Computed values

At the r2SCAN level, a neutral In vacancy in PtPd2In (space group P4/mmm) (32-atom cell) shows a density of states within about 0.4 eV of the Fermi level of 0.821 states/eV per atom. At the AM05 level, Ga_Au in tetragonal Hf5Co2Au (space group I4/mcm) (1 in every 4 substituted) shows a density of states within about 0.4 eV of the Fermi level of 1.033 states/eV per atom. At the r2SCAN+rVV10 level, Nb_i^× in trigonal Nb2CSe2 (space group P-3m1) (periodic cell with 35 atoms) shows a density of states within about 0.4 eV of the Fermi level of 0.420 states/eV per atom. At the PBEsol level, orthorhombic Hf3Ti2C5 (space group Immm) shows a density of states within about 0.4 eV of the Fermi level of 0.157 states/eV per atom.